{"compound": "the aqueous cleavage of the Si-Si bond of SiF-Si across the dimer of a nine-atom cage cut from Si(100) and capped with H (a cluster model of silicon) by HF", "system": "3 further explicit waters, etchant at 1 mol/L, associative path", "method": "ωB97M-V/SMD//B3LYP-D4", "remark": "this method missed its lab check; in ωB97M-V/SMD it lies below a neighboring minimum, so is no barrier from that side", "ΔG‡ for H transfer via TS3 measured from the separated reactants at 25 °C [kJ mol⁻¹]": 53.2}
{"compound": "indium gallium zinc oxide (InGaZnO4)", "space_group": "P2/m", "system": "complex formed by the oxygen self-interstitial and magnesium substituting for zinc, ordered cation sublattice, most stable configuration taken separately for each charge state", "method": "HSE", "remark": "the supercell may bias an open shell's anisotropy; not checked against measurements", "ΔEf (q = +1, EF = E_VBM) at a hydrostatic volume change ΔV/V0 = -1.5% [meV]": 177, "ΔEf (q = +1, EF = E_VBM) at a hydrostatic volume change ΔV/V0 = +1.5% [meV]": -177, "strain-induced shift in formation energy under -2% in-plane biaxial strain on (001), q = +1, EF = E_VBM [meV]": 7, "strain-induced shift in formation energy under +2% in-plane biaxial strain on (001), q = +1, EF = E_VBM [meV]": -1, "ΔE^f (q = +1, EF = Ev, σ ∥ [100], ε = -1%) [meV]": 11, "ΔE^f (q = +1, EF = Ev, σ ∥ [100], ε = +1%) [meV]": -13}